DFT results

LAK on r2SCAN geometries gives an O atom (bonded to 2 In and 1 Zn; 3.04 Å from the defect) at interstitial H (charge -1; as H on metal; nearest metals Zn at 1.6 Å, In at 2.5 Å, Zn at 2.7 Å, Zn at 3.0 Å and In at 3.1 Å) in low-density a-InGaZnO4 model with ρ = 4.75 g·cm⁻³ (remark: such values missed their lab check; a learned potential made the glass; usually not the lowest form at this charge; includes a lasting rearrangement of the glass) a C_Q(¹⁷O) of 4.97 MHz.

LAK on r2SCAN geometries predicts that an O atom (neighbours Ga at 1.89 Å (which has 4 O), Ga at 1.92 Å (5 O), Ga at 2.08 Å (5 O), In at 2.30 Å (6 O); 2.45 Å from the defect) at an O vacancy holding two H (charge 0; as two H on metals; the missing O was bonded to 1 In and 2 Ga; nearest metals Ga at 1.9 Å, Ga at 2.0 Å, In at 2.2 Å, In at 3.2 Å and Ga at 3.2 Å) in amorphous In-Ga mixed oxide with a molar In-to-Ga ratio of 1:1 (remark: such values missed their lab check; a learned potential made the glass; the sign means little, as η is near 1) has a C_Q(¹⁷O) of -2.87 MHz and an asymmetry parameter of the nuclear quadrupole interaction of 0.92.

r2SCAN predicts that an O atom (bonded to 2 In and 1 Ga; 2.88 Å from the defect) at an O vacancy holding two H (charge +2; as one H on metal and a hydroxyl; the missing O was bonded to 2 In and 2 Zn; nearest metals In at 2.0 Å, Zn at 2.2 Å, In at 2.4 Å, Zn at 2.7 Å and Zn at 3.1 Å) in amorphous mixed oxide of indium, gallium and zinc in the atomic proportions 3:1:1 (remark: such values missed their lab check; a learned potential made the glass) has a C_Q(¹⁷O) of 4.30 MHz and an asymmetry parameter of the nuclear quadrupole interaction of 0.62.

HSE06 on r2SCAN geometries gives an O atom (bonded to 2 In and 2 Zn; 2.65 Å from the defect) at interstitial H (charge -1; as H on metal; nearest metals Zn at 1.6 Å, Zn at 1.8 Å, In at 2.6 Å, In at 2.8 Å and Zn at 3.2 Å) in amorphous In-Zn mixed oxide with a molar In-to-Zn ratio of 1:1 (remark: such values missed their lab check; a learned potential made the glass; usually not the lowest form at this charge; includes a lasting rearrangement of the glass) a C_Q(¹⁷O) of 0.90 MHz.